First-principles data

reaction Cu(P(CH3)3)(acac)* → Cu(CH3C(O)CHC(CH2)O)(P(CH3)3)* + H* on Al-terminated θ-CuAl2(001) precovered with 16.4 H per nm², 1.83 nm² cell, acac: acetylacetonate
functional: optB88-vdW//rev-vdW-DF2
remark: the same calculation in rev-vdW-DF2 missed its lab check on clean surfaces' barriers; the surface itself rearranges; a bond is so stretched that an adsorbate may be little more than its pieces; the layer rearranges into a higher form than its reference, and a lower one may exist; an adsorbed state may be short-lived; it may split as it lands; may include a further rebuilding of the surface; a lower path, on which other bonds change too, may exist
barrier height from the adsorbed reactant to the transition state: 2.14 eV

the reaction AlH3* → AlH2* + H* on Al-terminated Ni2Al3(10-11)
functional: optB88-vdW//rev-vdW-DF2
remark: the same calculation in rev-vdW-DF2 missed its lab check
barrier height from the adsorbed reactant to the transition state: 0.41 eV
transition-state energy relative to the gas-phase reactant: -1.91 eV